First-principles data

Q: What does r²SCAN give for an O atom (bonded to 2 Ga and 1 Zn; 3.45 Å from the defect) at an O vacancy holding one H (charge +1; as H on metal; the missing O was bonded to 2 In, 1 Ga and 1 Zn; nearest metals Ga at 1.8 Å, In at 2.2 Å, In at 2.3 Å, Zn at 2.4 Å and In at 3.6 Å) in InGaZnO4 quenched into the amorphous state at 270 K ps⁻¹ (remark: not checked against measurements; a learned potential made the glass; without the cell's charged background, about 0.2 eV higher per unit of positive charge; with the core hole its sign may differ)?
A: The O 1s binding energy shift without final-state effects, relative to the O average in the defect-free film is 0.46 eV and the change in the atom's initial-state O 1s binding energy on introducing the defect is 0.18 eV.